{"formula": "IrCo3", "sg": "P-6m2", "xc": "revTPSS", "electronic density of states near the Fermi level (within about 0.2 eV) [states/eV per atom]": 1.087, "mean magnitude of the group velocity on the Fermi surface [10⁵ m/s]": 2.894, "spin polarization around the Fermi energy [%]": -18.45, "maximum site-projected spin moment [μB]": 1.719}
{"formula": "Co3NiRu", "sg": "R3m", "xc": "PBEsol", "electronic density of states near the Fermi level (within about 0.2 eV) [states/eV per atom]": 1.264, "spin polarization around the Fermi energy [%]": -38.32, "maximum site-projected spin moment [μB]": 1.664}
{"formula": "Ge2Te5Ti2", "sg": "P-3m1", "xc": "PBE", "electronic density of states near the Fermi level (within about 0.2 eV) [states/eV per atom]": 0.714}
{"formula": "NbO6Sr2Zr", "sg": "P4/mmm", "case": "P = 1.5 GPa", "xc": "PBE", "electronic density of states near the Fermi level (within about 0.2 eV) [states/eV per atom]": 0.212}